Simulation summary

When CoSi2 (Fm-3m) is measured, a = 5.365 Å (cubic). RPBE predicts that fluorite-type cobalt disilicide (space group Fm-3m) has a lattice constant a of 5.3908 Å.
DFT (r2SCAN) gives CaPt2 (space group P6_3/mmc) a lattice constant a of 5.397 Å and a lattice constant c of 8.918 Å.
DFT (r2SCAN) predicts that Li-V co-doped h-BN-like AlN (16.7% Li, 16.7% V of cation sites), constrained to be planar (cell and ions relaxed to zero stress, single Al32Li8V8N48 SQS cell) (remark: not checked against measurements; an electronic state is unsure) has a lattice constant a of 3.317 Å and a lattice constant c of 4.149 Å.
DFT (r2SCAN) gives wz-AlN:Ga,Lu with 8.33% Ga and 8.33% Lu as percentages of all cation sites (cell and ions relaxed to zero stress, single Al40Ga4Lu4N48 SQS cell) (remark: not checked against measurements) a lattice constant a of 3.163 Å and a lattice constant c of 5.047 Å.
hybrid DFT (HSE06) predicts that wz-ZnO:Na,Ga with 4.17% Na and 4.17% Ga as percentages of all cation sites (cell and ions relaxed to zero stress, single Zn44Na2Ga2O48 SQS cell) (remark: not checked against measurements) has a lattice constant a of 3.259 Å and a lattice constant c of 5.231 Å.
r²SCAN+rVV10 predicts that the (11-20) 180° domain wall in wurtzite Al0.750Mg0.125Ti0.125N (inversion domain boundary of armchair type, one random atomic arrangement on 240 sites, no configurational averaging) has a lattice constant a (of a single domain) of 3.166 Å and a lattice constant c (of a single domain) of 4.990 Å.
DFT (r2SCAN) gives wurtzite-type AlN with scandium substituted on 27.1% of the cation sites (cell and ions relaxed to zero stress, single Al35Sc13N48 SQS cell) a lattice constant a of 3.231 Å and a lattice constant c of 5.021 Å.
DFT (r2SCAN) predicts that polar orthorhombic (Pca21) Hf0.5Zr0.5O2 with In on 12.5% of the cation sites and compensating vacancies on 3.12% of the O sites (stress-free, one quasi-random Hf14Zr14In4O62 cell) (remark: not checked against measurements) has a lattice constant a of 5.258 Å, a lattice constant b of 5.068 Å and a lattice constant c of 5.114 Å.
DFT (PBEsol) predicts that RP Ca2ZrO4 (0% biaxially strained (001) film, orthorhombic Pbca, axes as in the undistorted Ruddlesden-Popper cell, a ≤ b) (remark: not checked against measurements) has a lattice constant a of 4.042 Å, a lattice constant b of 4.042 Å, a lattice constant c of 11.757 Å, a volume per formula unit of 96.05 Å³ and a mean bond angle at the anions that join octahedra of 146.9 degrees.
r²SCAN+rVV10 gives the (10-10) 180° domain wall in wurtzite Ga0.833Y0.167N (inversion boundary IDB* with zigzag structure, one sample of random alloy disorder on 216 sites) a lattice constant a (of a single domain) of 3.285 Å and a lattice constant c (of a single domain) of 5.251 Å.
hybrid DFT (HSE06) gives ZrO2 in the polar orthorhombic Pca2_1 structure with La replacing 6.25% and Al replacing 6.25% of the cations, charge-balanced by vacancies on 3.12% of the O sites (cell and ions relaxed to zero stress, single Zr28La2Al2O62 SQS cell) (remark: not checked against measurements; the polar phase is strongly distorted) a lattice constant a of 5.281 Å, a lattice constant b of 5.095 Å and a lattice constant c of 5.120 Å.
r²SCAN+rVV10 predicts that BaTiO3 perovskite containing 1 titanium vacancy and 2 oxygen vacancies per 8 formula units (lowest-energy config. found, stress = 0, SG Cm, pseudocubic a ≤ b ≤ c) (remark: not checked against measurements) has a lattice constant a of 3.985 Å, a lattice constant b of 3.985 Å, a lattice constant c of 4.061 Å, a volume per formula unit of 64.50 Å³, a mean bond angle at the anions that join octahedra of 172.0 degrees and a largest deviation of a cell angle from 90° of 0.3 degrees.
DFT (LDA) predicts that wurtzite-type GaN with boron substituted on 16.7% of the cation sites ((0001) film, biaxial strain ε = +2%, one quasi-random cation arrangement in a Ga40B8N48 cell) (remark: not checked against measurements) has a lattice constant a of 3.110 Å and a lattice constant c of 4.936 Å.
r²SCAN+rVV10 gives Pca2₁ HfO2 with 12.5% Sc on cation sites, compensated by vacancies on 3.12% of O sites ((111) film, biaxial strain ε = -2%, one quasi-random cation arrangement in a Hf28Sc4O62 cell) (remark: not checked against measurements) a lattice constant a of 5.157 Å, a lattice constant b of 5.002 Å and a lattice constant c of 5.041 Å.
r²SCAN+rVV10 gives Hf-substituted perovskite SrTiO3 (4 Hf on Ti sites per 8 formula units) (monoclinic Cc, single special quasirandom structure at zero stress, pseudocubic axes a ≤ b ≤ c) (remark: not checked against measurements) a lattice constant a of 3.969 Å, a lattice constant b of 4.005 Å, a lattice constant c of 4.005 Å, a volume per formula unit of 63.65 Å³, a mean bond angle at the anions that join octahedra of 164.4 degrees and a largest deviation of a cell angle from 90° of 0.2 degrees.
DFT (PBEsol) gives a rutile (100) TiO2/ZrO2 SL (2 and 1 cation planes in turn, stress-free, space group Pnn2, the ideal rutile cell's axes) (remark: not checked against measurements; the rutile cell can't hold a distortion that may lower it) a lattice constant a of 4.674 Å, a lattice constant b of 4.671 Å, a lattice constant c of 3.085 Å and a volume per formula unit of 33.67 Å³.